Simulation summary

monoclinic HfO₂ (space group P2₁/c), H-Nb pair (Hᵢ–Nb(Hf)), charge +1, spin 1/2, about C1 symmetry, nucleus: O with 1 Nb at 2.09 Å and 3 Hf at 2.15 to 2.25 Å, 2.09 Å from the atom with the most spin by r2SCAN on HSE06 geometries → eQV_zz/h at the ¹⁷O nucleus -1.36 MHz, integrated spin magnetization in the atom's Voronoi volume 0.050 electrons
corundum (Al₂O₃), Y-Hf pair (Y(Al)–Hf(Al)), charge 0, spin 1/2, about C3 symmetry, nucleus: O with 3 Al at 1.81 to 1.96 Å and 1 Y at 2.09 Å, 4.05 Å from the atom with the most spin, mean of 3 alike by r2SCAN on HSE06 geometries → eQV_zz/h at the ¹⁷O nucleus 3.32 MHz, integrated spin magnetization in the atom's Voronoi volume 0.008 electrons
monoclinic ZrO₂ (space group P2₁/c), vacancy-Nb pair (V(O)–Nb(Zr)), charge +2, spin 1/2, on the O site with 3 Zr at a mean 2.09 Å, about C1 symmetry, nucleus: O with 1 Nb at 1.93 Å and 2 Zr at 2.18 to 2.24 Å, 1.93 Å from the atom with the most spin by DD-PBE0 on HSE06 geometries (remark: the sign means little, as η is near 1) → eQV_zz/h at the ¹⁷O nucleus 1.64 MHz